a-InGaZnO (In:Ga:Zn = 4:2:3), O atom (bonded to 2 In, 1 Ga and 1 Zn; 3.38 Å from the defect) at an O vacancy holding one H (charge +1; as H on metal; the missing O was bonded to 3 In; nearest metals In at 2.1 Å, In at 2.2 Å, In at 2.4 Å, In at 3.1 Å and In at 3.2 Å) by LAK on r2SCAN geometries (remark: such values missed their lab check; a learned potential made the glass; the sign means little, as η is near 1) → ¹⁷O quadrupolar coupling constant C_Q -2.02 MHz
amorphous ternary oxide containing indium and gallium in a mole ratio of 3 to 1, O atom (bonded to 4 In; 3.62 Å from the defect) at an O vacancy holding two H (charge 0; as two H on metals; the missing O was bonded to 2 In and 2 Ga; nearest metals Ga at 2.1 Å, In at 2.1 Å, Ga at 2.2 Å, In at 2.5 Å and Ga at 3.3 Å) by r2SCAN meta-GGA (remark: such values missed their lab check; a learned potential made the glass) → ¹⁷O quadrupolar coupling constant C_Q -1.76 MHz, η<sub>Q</sub> 0.83
amorphous InGaZnO4 of low density (5.24 g/cm³), O atom (bonded to 2 In and 2 Zn; 3.52 Å from the defect) at an O vacancy (charge +2; the missing O was bonded to 1 In, 2 Ga and 1 Zn; nearest metals Ga at 1.9 Å, Ga at 2.0 Å, Zn at 2.1 Å, In at 2.5 Å and Zn at 3.7 Å) by HSE06 on r2SCAN geometries (remark: such values missed their lab check; a learned potential made the glass; includes a lasting rearrangement of the glass) → ¹⁷O quadrupolar coupling constant C_Q -4.32 MHz
a-InGaZnO (In:Ga:Zn = 3:1:2), O atom (of a hydroxyl; neighbours In at 2.17 Å (which has 5 O), In at 2.29 Å (5 O), In at 2.38 Å (5 O); H at 0.972 Å; 0.97 Å from the defect) at an O vacancy holding two H (charge +2; as one H on metal and a hydroxyl; the missing O was bonded to 4 In; nearest metals In at 2.0 Å, In at 2.2 Å, In at 2.3 Å, In at 2.5 Å and Ga at 3.5 Å) by HSE06 on r2SCAN geometries (remark: such values missed their lab check; a learned potential made the glass; includes a lasting rearrangement of the glass) → ¹⁷O quadrupolar coupling constant C_Q -6.01 MHz, η<sub>Q</sub> 0.37
a-InGaZnO (In:Ga:Zn = 3:2:1), O atom (bonded to 1 In, 1 Ga and 1 Zn; 3.71 Å from the defect) at an O vacancy (charge +2; the missing O was bonded to 2 In and 1 Zn; nearest metals In at 2.3 Å, In at 2.6 Å, Zn at 2.8 Å, Ga at 2.9 Å and Ga at 3.4 Å) by r2SCAN meta-GGA (remark: such values missed their lab check; a learned potential made the glass) → ¹⁷O quadrupolar coupling constant C_Q 3.99 MHz, η<sub>Q</sub> 0.36
amorphous ternary oxide containing indium and gallium in a mole ratio of 1 to 1, O atom (bonded to 3 In and 1 Ga; 3.22 Å from the defect) at interstitial H (charge -1; as a hydroxyl; nearest metals Ga at 2.4 Å, Ga at 2.5 Å, In at 2.7 Å, In at 2.7 Å and Ga at 2.7 Å) by r2SCAN meta-GGA (remark: such values missed their lab check; a learned potential made the glass; metals trap two of the electrons, and in HSE06 such forms are almost never as stable as charge +1; includes a lasting rearrangement of the glass) → ¹⁷O quadrupolar coupling constant C_Q -2.36 MHz, η<sub>Q</sub> 0.35
amorphous In-Ga oxide (In:Ga = 1:5), O atom (bonded to 2 In and 2 Ga at 1.94 to 2.41 Å), defect-free, quenched sample 1 by LAK on r2SCAN geometries (remark: such values missed their lab check; a learned potential made the glass) → ¹⁷O quadrupolar coupling constant C_Q -1.40 MHz
a-InGaZnO (In:Ga:Zn = 2:1:1), O atom (neighbours Ga at 1.82 Å (which has 4 O), Zn at 1.99 Å (4 O), In at 2.09 Å (5 O); 2.85 Å from the defect) at an O vacancy (charge +2; the missing O was bonded to 2 In and 1 Ga; nearest metals In at 2.2 Å, Ga at 2.9 Å, Zn at 3.2 Å, In at 3.4 Å and Ga at 3.8 Å) by HSE06 on r2SCAN geometries (remark: such values missed their lab check; a learned potential made the glass) → ¹⁷O quadrupolar coupling constant C_Q 5.91 MHz, η<sub>Q</sub> 0.19
amorphous ternary oxide containing gallium and zinc in a mole ratio of 1 to 5, O atom (bonded to 4 Zn; to 3 Zn without the defect; 2.79 Å from the defect) at an O vacancy holding two H (charge 0; as two H on metals; the missing O was bonded to 2 Ga and 1 Zn; nearest metals Ga at 1.7 Å, Zn at 1.9 Å, Ga at 2.9 Å, Zn at 3.4 Å and Zn at 3.6 Å) by r2SCAN meta-GGA (remark: such values missed their lab check; a learned potential made the glass; includes a lasting rearrangement of the glass) → ¹⁷O quadrupolar coupling constant C_Q 2.80 MHz, η<sub>Q</sub> 0.79
a-InGaZnO (In:Ga:Zn = 10:1:1), O atom (bonded to 2 In, 1 Ga and 1 Zn at 1.83 to 2.22 Å), quenched structure 2, no defects by LAK on r2SCAN geometries (remark: such values missed their lab check; a learned potential made the glass; the sign means little, as η is near 1) → ¹⁷O quadrupolar coupling constant C_Q -1.85 MHz
amorphous ternary oxide containing gallium and zinc in a mole ratio of 1 to 2, O atom (bonded to 4 Zn; 3.14 Å from the defect) at interstitial H (charge +1; as a hydroxyl; nearest metals Ga at 2.4 Å, Zn at 2.5 Å, Zn at 2.5 Å, Zn at 2.6 Å and Zn at 2.8 Å) by HSE06 on r2SCAN geometries (remark: such values missed their lab check; a learned potential made the glass; includes a lasting rearrangement of the glass) → ¹⁷O quadrupolar coupling constant C_Q -1.88 MHz
amorphous ternary oxide containing gallium and zinc in a mole ratio of 5 to 1, O atom (bonded to 2 Ga and 1 Zn at 1.88 to 1.99 Å), quenched structure 2, no defects by r2SCAN with semicore states (remark: such values missed their lab check; a learned potential made the glass) → ¹⁷O quadrupolar coupling constant C_Q 2.96 MHz